{"formula": "Hf(AsO4)F", "sg": "C2/m", "xc": "DFT (r2SCAN)", "E(VB) − E(VB−1) [eV]": 0.04}
{"formula": "PuHgBr6", "sg": "C2/m", "xc": "r2SCAN+rVV10", "energy above hull (E_hull) [meV atom⁻¹]": 48, "cohesive energy Ec [eV per atom]": 2.81, "ρ_calc [g/cm3]": 5.90, "formation energy per atom including spin-orbit coupling [eV per atom]": -1.154}
{"formula": "C8H8CuN10O4", "sg": "P21/c", "xc": "hybrid DFT (HSE06)", "magnitude of the largest Cu magnetic moment within atomic spheres [μ_B]": 0.76}
{"formula": "Au3Pd2Am", "sg": "P6/mmm", "xc": "DFT (r2SCAN)", "DOS at EF with SOC [per eV per atom]": 0.83}
{"formula": "InMn7N2", "sg": "P4/mmm", "xc": "DFT (r2SCAN)", "magnetization [T]": 0.23, "spin polarization ratio at the Fermi level [%]": -23}
{"formula": "ScPd2Ba3O9", "sg": "P-3m1", "xc": "DFT (r2SCAN)", "plasma frequency [eV]": 1.07, "rms Fermi velocity ⟨v_F²⟩^(1/2) [×10⁵ m/s]": 1.01, "ρλ [×10⁻¹⁶ Ω m²]": 47.3, "ωp,min [eV]": 0.98, "ħω_p (max) [eV]": 1.23, "ρλ along the most favorable axis [×10⁻¹⁶ Ω m²]": 35.5}
{"formula": "LiClO4·3H2O", "sg": "P6_3mc", "xc": "r2SCAN+rVV10", "bulk modulus [GPa]": 27}
{"formula": "C16H28N6O16U2", "sg": "P-1", "xc": "r2SCAN+rVV10", "average QTAIM atomic volume of N [Å³]": 10.9, "average QTAIM atomic volume of H [Å³]": 5.6, "average QTAIM atomic volume of U [Å³]": 14.4, "average QTAIM atomic volume of C [Å³]": 7.6, "average QTAIM atomic volume of O [Å³]": 15.3}
{"formula": "Sc5In4Al", "sg": "P4/mmm", "xc": "DFT (r2SCAN)", "occupation n_3d per Sc atom": 1.9, "centre of gravity of the occupied Sc 3d states with respect to the Fermi energy [eV]": -1.47, "occupation n_5s per In atom": 1.1, "centre of gravity of the occupied In 5s states with respect to the Fermi energy [eV]": -5.94, "occupation n_5p per In atom": 2.4, "centre of gravity of the occupied In 5p states with respect to the Fermi energy [eV]": -2.58}
{"formula": "Sn4GeSe5", "sg": "I4", "xc": "r2SCAN+rVV10", "E(VB) − E(VB−1) [eV]": 0.29}
{"formula": "Zn8RuSc3", "sg": "P3m1", "xc": "DFT (r2SCAN)", "minimum Zn–Zn interatomic distance [Å]": 2.47, "Sc–Ru nearest-neighbor distance [Å]": 2.67, "Sc–Zn nearest-neighbor distance [Å]": 2.84}
{"formula": "IrTa7", "sg": "Pm-3", "xc": "DFT (r2SCAN)", "plasma frequency [eV]": 3.86, "rms Fermi velocity ⟨v_F²⟩^(1/2) [×10⁵ m/s]": 3.33, "ρλ [×10⁻¹⁶ Ω m²]": 11.9}